First-principles data

According to r2SCAN, Y5Sb3F (P63/mcm) has a mean net atomic charge of Y from Bader analysis of 1.42 e, a mean net atomic charge of Sb from Bader analysis of -2.06 e and a mean net atomic charge of F from Bader analysis of -0.91 e.

At the r2SCAN level, Zr2Mo3Co (R-3m) shows a mean net atomic charge of Zr from Bader analysis of 1.41 e, a mean net atomic charge of Mo from Bader analysis of -0.65 e and a mean net atomic charge of Co from Bader analysis of -0.86 e.

At the r2SCAN+rVV10 level, Tl2CaPbI6 (R3) shows a mean net atomic charge of Tl from Bader analysis of 0.63 e, a mean net atomic charge of Ca from Bader analysis of 1.52 e, a mean net atomic charge of Pb from Bader analysis of 1.05 e and a mean net atomic charge of I from Bader analysis of -0.64 e.

At the r2SCAN level, Ti3Rh2Pd2 (C2/m) shows a mean net atomic charge of Ti from Bader analysis of 1.46 e, a mean net atomic charge of Rh from Bader analysis of -1.19 e and a mean net atomic charge of Pd from Bader analysis of -0.99 e.

At the r2SCAN+rVV10 level, KHg2AuBr8 (P-1) shows a mean net atomic charge of K from Bader analysis of 0.85 e, a mean net atomic charge of Hg from Bader analysis of 0.70 e, a mean net atomic charge of Au from Bader analysis of 0.56 e and a mean net atomic charge of Br from Bader analysis of -0.35 e.

At the r2SCAN+rVV10 level, C9H14N2O6 (P21) shows a mean net atomic charge of C from Bader analysis of 0.74 e, a mean net atomic charge of H from Bader analysis of 0.25 e, a mean net atomic charge of O from Bader analysis of -1.24 e and a mean net atomic charge of N from Bader analysis of -1.34 e.

According to r2SCAN, La2Pt4AgSi3 (P-4m2) has a mean net atomic charge of La from Bader analysis of 1.69 e, a mean net atomic charge of Pt from Bader analysis of -1.35 e, a mean net atomic charge of Ag from Bader analysis of -0.07 e and a mean net atomic charge of Si from Bader analysis of 0.70 e.

According to r2SCAN, Rb2U3TcO12 (R-3m) has a mean net atomic charge of Rb from Bader analysis of 0.93 e, a mean net atomic charge of U from Bader analysis of 3.02 e, a mean net atomic charge of Tc from Bader analysis of 2.26 e and a mean net atomic charge of O from Bader analysis of -1.10 e.

At the r2SCAN+rVV10 level, C15H9BrN2O3S (P-1) shows a mean net atomic charge of C from Bader analysis of 0.13 e, a mean net atomic charge of H from Bader analysis of 0.10 e, a mean net atomic charge of O from Bader analysis of -0.72 e, a mean net atomic charge of N from Bader analysis of -0.45 e, a mean net atomic charge of S from Bader analysis of 0.30 e and a mean net atomic charge of Br from Bader analysis of -0.02 e.

At the r2SCAN level, BaAuGe (P-6m2) shows a mean net atomic charge of Ba from Bader analysis of 1.33 e, a mean net atomic charge of Au from Bader analysis of -0.93 e and a mean net atomic charge of Ge from Bader analysis of -0.39 e.

At the r2SCAN level, BaMg2Sn4 (Immm) shows a mean net atomic charge of Ba from Bader analysis of 1.28 e, a mean net atomic charge of Mg from Bader analysis of 1.49 e and a mean net atomic charge of Sn from Bader analysis of -1.07 e.

At the r2SCAN level, CaAg3Sb2 (Immm) shows a mean net atomic charge of Ca from Bader analysis of 1.42 e, a mean net atomic charge of Ag from Bader analysis of -0.14 e and a mean net atomic charge of Sb from Bader analysis of -0.50 e.

At the r2SCAN level, Ni6Pd5Pt (Immm) shows a mean net atomic charge of Ni from Bader analysis of 0.30 e, a mean net atomic charge of Pd from Bader analysis of -0.25 e and a mean net atomic charge of Pt from Bader analysis of -0.54 e.

According to r2SCAN, Sc2CrFe3 (P63/mmc) has a mean net atomic charge of Sc from Bader analysis of 1.43 e, a mean net atomic charge of Cr from Bader analysis of -0.20 e and a mean net atomic charge of Fe from Bader analysis of -0.89 e.

According to r2SCAN+U, K3PaNp2O9 (C2) has a mean net atomic charge of K from Bader analysis of 0.85 e, a mean net atomic charge of Pa from Bader analysis of 2.95 e, a mean net atomic charge of Np from Bader analysis of 2.71 e and a mean net atomic charge of O from Bader analysis of -1.22 e.

At the r2SCAN level, K2Ca3Si3O10 (C2/c) shows a mean net atomic charge of K from Bader analysis of 0.84 e, a mean net atomic charge of Ca from Bader analysis of 1.63 e, a mean net atomic charge of Si from Bader analysis of 3.31 e and a mean net atomic charge of O from Bader analysis of -1.65 e.

According to r2SCAN+rVV10, CsBi2Cl7 (Cmmm) has a mean net atomic charge of Cs from Bader analysis of 0.90 e, a mean net atomic charge of Bi from Bader analysis of 1.80 e and a mean net atomic charge of Cl from Bader analysis of -0.64 e.

At the r2SCAN level, Ruddlesden–Popper Li2SrNb2O7 (I4/mmm) shows a mean net atomic charge of Li from Bader analysis of 0.91 e, a mean net atomic charge of Sr from Bader analysis of 1.64 e, a mean net atomic charge of Nb from Bader analysis of 2.88 e and a mean net atomic charge of O from Bader analysis of -1.32 e.

At the r2SCAN level, Zr4RhZn (P4/mmm) shows a mean net atomic charge of Zr from Bader analysis of 0.79 e, a mean net atomic charge of Rh from Bader analysis of -1.72 e and a mean net atomic charge of Zn from Bader analysis of -1.13 e.

According to r2SCAN, Sr6V9O2S22 (P-1) has a mean net atomic charge of Sr from Bader analysis of 1.60 e, a mean net atomic charge of V from Bader analysis of 1.60 e, a mean net atomic charge of O from Bader analysis of -1.15 e and a mean net atomic charge of S from Bader analysis of -0.99 e.

At the r2SCAN level, Hf5Ru4Ir (P4/mmm) shows a mean net atomic charge of Hf from Bader analysis of 1.61 e, a mean net atomic charge of Ru from Bader analysis of -1.56 e and a mean net atomic charge of Ir from Bader analysis of -1.84 e.

At the r2SCAN level, AgAl5S8 (F-43m) shows a mean net atomic charge of Ag from Bader analysis of 0.42 e, a mean net atomic charge of Al from Bader analysis of 2.35 e and a mean net atomic charge of S from Bader analysis of -1.52 e.

At the r2SCAN+rVV10 level, C15H9BrClN2O3Re (P-1) shows a mean net atomic charge of N from Bader analysis of -1.32 e, a mean net atomic charge of H from Bader analysis of 0.10 e, a mean net atomic charge of Re from Bader analysis of 1.51 e, a mean net atomic charge of C from Bader analysis of 0.32 e, a mean net atomic charge of O from Bader analysis of -1.22 e and a mean net atomic charge of Br from Bader analysis of -0.61 e.

At the r2SCAN+rVV10 level, Tl3YPu2Te6 (C2/m) shows a mean net atomic charge of Tl from Bader analysis of 0.49 e, a mean net atomic charge of Y from Bader analysis of 1.85 e, a mean net atomic charge of Pu from Bader analysis of 1.58 e and a mean net atomic charge of Te from Bader analysis of -1.08 e.